Computed values

crystal  system  functional  remark  quadrupole coupling C_Q of ¹⁷O [MHz]
amorphous InGaZnO4 of low density (4.75 g/cm³)  O atom (bonded to 1 In, 1 Ga and 1 Zn; to 2 In, 1 Ga and 1 Zn without the defect; 3.40 Å from the defect) at an O vacancy (charge +2; the missing O was bonded to 3 In; nearest metals In at 2.4 Å, In at 2.6 Å, In at 2.9 Å, Zn at 3.1 Å and In at 4.0 Å)  HSE06 on r2SCAN geometries  such values missed their lab check; a learned potential made the glass  -3.77